Calculated properties

Lu3Si2N3O4 (#119); GGA-PBEsol; stiffness matrix element C33 292.5 GPa; stiffness matrix element C44 152.7 GPa; Voigt-Reuss-Hill Poisson ratio ν_VRH 0.274; longitudinal sound speed in the polycrystalline material 6.500 km s⁻¹; transverse acoustic velocity v_T in polycrystalline form 3.629 km s⁻¹; Debye temperature from elastic constants 557.3 K
In2AlSb3 (I-4m2); GGA-PBEsol; stiffness matrix element C33 65.84 GPa; stiffness matrix element C44 29.88 GPa; Voigt-Reuss-Hill Poisson ratio ν_VRH 0.285; empirical Vickers hardness estimate 3.482 GPa; longitudinal sound speed in the polycrystalline material 3.820 km s⁻¹; transverse acoustic velocity v_T in polycrystalline form 2.095 km s⁻¹
MgSc2HfO6 (#146); GGA-PBEsol; stiffness matrix element C33 245.8 GPa; stiffness matrix element C44 80.15 GPa; Voigt-Reuss-Hill Poisson ratio ν_VRH 0.297; longitudinal sound speed in the polycrystalline material 7.032 km s⁻¹; transverse acoustic velocity v_T in polycrystalline form 3.781 km s⁻¹; Debye temperature from elastic constants 557.2 K
BaCaOS (#186); GGA-PBEsol; stiffness matrix element C33 65.46 GPa; stiffness matrix element C44 24.22 GPa; Voigt-Reuss-Hill Poisson ratio ν_VRH 0.340; longitudinal sound speed in the polycrystalline material 4.572 km s⁻¹; transverse acoustic velocity v_T in polycrystalline form 2.253 km s⁻¹; Debye temperature from elastic constants 257.1 K
Ge2As2S5 (P-3m1); DFT-LDA; stiffness matrix element C33 57.58 GPa; stiffness matrix element C44 37.06 GPa; Voigt-Reuss-Hill Poisson ratio ν_VRH 0.209
CsGeSbCl6 (#149); GGA-PBEsol; stiffness matrix element C33 14.00 GPa; stiffness matrix element C44 5.67 GPa; Voigt-Reuss-Hill Poisson ratio ν_VRH 0.374; longitudinal sound speed in the polycrystalline material 2.559 km s⁻¹; transverse acoustic velocity v_T in polycrystalline form 1.147 km s⁻¹; Debye temperature from elastic constants 117.8 K
LuSi2NbO8 (I-4m2); GGA-PBEsol; stiffness matrix element C33 474.7 GPa; stiffness matrix element C44 95.83 GPa; Voigt-Reuss-Hill Poisson ratio ν_VRH 0.298; longitudinal sound speed in the polycrystalline material 7.745 km s⁻¹; transverse acoustic velocity v_T in polycrystalline form 4.153 km s⁻¹; Debye temperature from elastic constants 624.3 K
Ti3PtZn2 (#99); GGA-PBEsol; stiffness matrix element C33 188.0 GPa; stiffness matrix element C44 99.79 GPa; direction-averaged Drude plasma frequency 2.596 eV; ħω_p,ab 3.098 eV; Drude plasma energy ħω_p along the c axis 1.015 eV; direction-averaged resistivity scaling figure of merit (ρ_0λ) 18.50 10⁻¹⁶ Ω m²
Y3Au2Zn (#123); GGA-PBEsol; stiffness matrix element C33 123.1 GPa; stiffness matrix element C44 40.35 GPa; direction-averaged Drude plasma frequency 4.097 eV; ħω_p,ab 4.211 eV; Drude plasma energy ħω_p along the c axis 3.859 eV; direction-averaged resistivity scaling figure of merit (ρ_0λ) 14.12 10⁻¹⁶ Ω m²
Sc3Pd2Zn (#123); HISS; stiffness matrix element C33 157.9 GPa; stiffness matrix element C44 48.45 GPa; Voigt-Reuss-Hill Poisson ratio ν_VRH 0.298; longitudinal sound speed in the polycrystalline material 5.121 km s⁻¹; transverse acoustic velocity v_T in polycrystalline form 2.745 km s⁻¹; Debye temperature from elastic constants 346.4 K
Ti2HfC (#194); GGA-PBEsol; stiffness matrix element C33 224.2 GPa; stiffness matrix element C44 49.86 GPa; Voigt-Reuss-Hill Poisson ratio ν_VRH 0.287; longitudinal sound speed in the polycrystalline material 5.383 km s⁻¹; transverse acoustic velocity v_T in polycrystalline form 2.943 km s⁻¹; Debye temperature from elastic constants 397.1 K
TiNbPt6 (#123); GGA-PBEsol; stiffness matrix element C33 387.3 GPa; stiffness matrix element C44 127.5 GPa; Voigt-Reuss-Hill Poisson ratio ν_VRH 0.324; longitudinal sound speed in the polycrystalline material 4.818 km s⁻¹; transverse acoustic velocity v_T in polycrystalline form 2.460 km s⁻¹; Debye temperature from elastic constants 331.7 K